Simulation summary

Within r²SCAN, WGdO4I [C2/m, no. 12] is found to have a Gd-site μ_spin magnitude (incl. SOC) of 6.85 μB and a total spin mag. moment incl. SO coupling of 6.97 μB per formula unit.